Calculated properties

PBEsol ΔSCF on r2SCAN+rVV10 geometries gives an O atom (in C6H5CoO; bonded to C, and to Cu of the surface) of the adsorbed product of the step CoCp(CO)2 → Co(C5H5)(CO)* + CO* on clean Cu(100) (coverage = 0.99/nm2) (remark: not checked against measurements; the product may have lower forms) a ΔE_B(O 1s) + Φ(adsorbate-free surface), relative to gaseous (C5H5)Co(CO)2, O bonded to C of -2.85 eV.
r2SCAN ΔSCF gives an O atom (bonded to 3 Al at 1.77 to 1.88 Å; 2.4 Å from the defect's centre; 3.7 Å into the amorphous Al2O3 from the electrode's outer plane) at an O vacancy (2.2 Å into the amorphous Al2O3 from the electrode's outer plane) in a stack of TiN(001)/a-Al2O3/TiN(001) MIM structure (remark: atoms' shifts narrowly missed their lab check; one small model of the interface; the stack has a lower, rebuilt form; the shift's zero is unsure by a few tenths of an eV) an O 1s XPS chemical shift from the mean binding energy 3–5.5 Å from the metal electrode in defect-free amorphous Al2O3 of -0.05 eV.
HSE06 ΔSCF on r2SCAN geometries gives an O atom (of a hydroxyl; neighbours Ga at 1.96 Å (which has 4 O), Zn at 2.07 Å (4 O), Ga at 2.09 Å (4 O); H at 0.980 Å; 0.98 Å from the defect) at interstitial H (charge -1; as a hydroxyl; nearest metals Ga at 2.3 Å, Ga at 2.6 Å, Zn at 2.6 Å, Ga at 2.7 Å and In at 2.9 Å) in amorphous In-Ga-Zn oxide (In:Ga:Zn = 3:2:1) (remark: a learned potential made the glass; it may ionize in a larger cell; metals trap two of the electrons, and in HSE06 such forms are almost never as stable as charge +1; without the cell's charged background, about 0.2 eV higher per unit of positive charge) an E_B(O 1s) − ⟨E_B(O 1s, defect-free film)⟩ of 2.40 eV.
r2SCAN ΔSCF on HSE06 geometries gives an O atom (bonded to 1 Ge at 1.75 Å and 1 Hf at 2.10 Å with an angle of 155°; 3.2 Å from the defect's centre; 0.6 Å into the amorphous HfO2 from the interface) at a Ge dangling bond (backed by three Ge) with added F (charge 0; 0.1 Å into the amorphous HfO2 from the interface) in a stack of HfO2 on Ge(001) (remark: atoms' shifts narrowly missed their lab check; one small model of the interface; includes a wider rearrangement of the stack; atoms move off their sites) a ΔBE (O 1s, same atom, with defect minus without) of 0.48 eV.